DFT results

orthorhombic zirconium molybdate (+0.8% biaxial strain parallel to (001)) was studied in r²SCAN, where its distance from oxygen to the furthest atom in its first coordination sphere equals 2.049 Å and its lattice strain Δd/d_0 of the (001) planes equals -0.529 %.

Within r²SCAN, In2AlN3 [P3m1] (-1% uniaxial strain along [0001]) is found to have a computed E_g of 0.8 eV.

Al2B2N2SbAs [Cm] (lattice fixed to that of Ga2B2N2SbAs) was studied in r2SCAN+SOC, where its N(E) within ~0.2 eV of E_F equals 0.035 states/eV per atom.

Within optB88-vdW, Ta2Nb5 [I4/mmm] is found to have an average volume per atom of 18 Å³ per atom.

Within GGA-PBEsol, LiTiPdIn [F-43m] is found to have a hole effective mass (harmonic mean over directions) of 1.029 m₀, a G_Hill of 58.51 GPa, an isotropic Young's modulus in the Voigt–Reuss–Hill (VRH) scheme of 150.5 GPa, a second-order elastic constant C11 of 159.0 GPa and a second-order elastic constant C12 of 96.62 GPa.

Within GGA-PBEsol, rhombohedral trinickel diselenide [R32] is found to have an out-of-plane (c-axis) ρλ product of 18.69 10⁻¹⁶ Ω m².

Within GGA-PBEsol, BaCaAu2Sb2 [P-3m1] (remark: without LO-TO splitting) is found to have a highest Γ-point phonon frequency of 185 1/cm.

Ba4AsI5 [C2/m] was studied in r²SCAN (remark: doubtful), where its conduction-band effective mass equals 0.53 m₀.

Pb2Sc2STe4 [R3m] was studied in r2SCAN+rVV10, where its frequency of the lowest Γ-point optical mode (negative values denote imaginary frequencies) equals 19.74 1/cm.

Within r2SCAN+D3(BJ)-ATM, FrYO2 [P63/mmc] is found to have a conduction-band effective mass of 0.42 m₀.

KInMoWO8 [P3m1] was studied in GGA-PBEsol, where its formation enthalpy equals -2.0 eV atom⁻¹.

Within LDA, KLaSnF6 [P3] is found to have a computed E_g of 3.9 eV.

NbOsAs [F-43m] was studied in HSE, where its second-order elastic constant C44 equals 98.26 GPa, its polycrystalline Poisson's ratio ν (Hill average) equals 0.330, its longitudinal wave velocity of the polycrystalline aggregate equals 5.488 km s⁻¹, its polycrystalline transverse sound velocity equals 2.765 km s⁻¹ and its elastic-constant Debye temperature T_D equals 354.9 K.

Within r2SCAN+D4, Al2S2Se [I41md] is found to have an average volume per atom of 24 Å³ per atom.

Sn5GeS2Se2Te2 [Cm] was studied in GGA-PBEsol, where its average nearest-neighbor distance around Ge (CN = 3) equals 2.687 Å and its average nearest-neighbor distance around Sn (CN = 3) equals 2.900 Å.

YAu4In [Cmmm] was studied in r²SCAN, where its computed E_g equals 0.0 eV.

LiFeTi2O6 [R3] was studied in r²SCAN (remark: not the ground state), where its magnetic moment per atom equals 0.5 μB per atom.

Within GGA-PBEsol, TaNb3PN3 [Cm] (remark: without LO-TO splitting) is found to have a highest Γ-point phonon frequency of 547 1/cm.

ZrPtGe [P63mc] was studied in PET-OMAD-S (machine-learned potential), where its G_Hill equals 58.37 GPa, its isotropic Young's modulus in the Voigt–Reuss–Hill (VRH) scheme equals 154.7 GPa, its second-order elastic constant C11 equals 245.8 GPa, its second-order elastic constant C12 equals 159.9 GPa, its second-order elastic constant C13 equals 91.26 GPa and its second-order elastic constant C33 equals 189.8 GPa.

Ta2NbMoP4 [P3m1] was studied in LDA, where its average volume per atom equals 15 Å³ per atom.

Within HSE, K2MgSiS4 [I-42m] (remark: without LO-TO splitting) is found to have a highest Γ-point phonon frequency of 523 1/cm.

calcium pyrophosphate [C2/m] was studied in MACE-MPA-0+D3(BJ) (machine-learned potential), where its incompressibility equals 93 GPa.

Within GGA-PBEsol, BaSrMgB2S6 [Cm] is found to have a conduction-band effective mass of 0.74 m₀.

MoW2Co [Ama2] was studied in EAM (force field), where its incompressibility equals 272 GPa.

Within revTPSS, Sn4PbS2Se3 [Imm2] (under 2 GPa pressure) is found to have a computed E_g of 0.0 eV.

Pb2BiI [R-3m] was studied in GGA-PBEsol (remark: without LO-TO splitting), where its highest Γ-point phonon frequency equals 84 1/cm.

Zn2GeSiSb4 [I-4] was studied in MACE-MPA-0 (machine-learned potential), where its G_Hill equals 17.28 GPa, its isotropic Young's modulus in the Voigt–Reuss–Hill (VRH) scheme equals 46.39 GPa, its second-order elastic constant C11 equals 61.81 GPa, its second-order elastic constant C12 equals 43.01 GPa, its second-order elastic constant C13 equals 42.11 GPa and its second-order elastic constant C33 equals 62.68 GPa.

Within HSE, Rb3CuI2 [Immm] (+0.5% biaxial strain parallel to (001)) is found to have a computed direct band gap of 2.730 eV, an E(ε) − E(0) of 0.122 meV/atom and an average in-plane stress (tensile positive) of 0.077 GPa.

Pb3Zn2Te5 [I-4m2] was studied in AK13, where its average electronic part of the relative permittivity equals 7.654 and its n_∞ (orientational average) equals 2.767.

NaAgPtF6 [P312] was studied in SevenNet-0 (machine-learned potential) (remark: without LO-TO splitting), where its highest Γ-point phonon frequency equals 508 1/cm.

Sr2RuHgO6 [C2/m] was studied in GGA-PBEsol, where its magnetic moment per atom equals 0.2 μB per atom.

LaTi2Al4 [I4/mmm] was studied in MACE-MPA-0 (machine-learned potential), where its G_Hill equals 47.04 GPa, its isotropic Young's modulus in the Voigt–Reuss–Hill (VRH) scheme equals 118.2 GPa, its second-order elastic constant C11 equals 135.2 GPa, its second-order elastic constant C12 equals 65.85 GPa, its second-order elastic constant C13 equals 50.08 GPa and its second-order elastic constant C33 equals 128.5 GPa.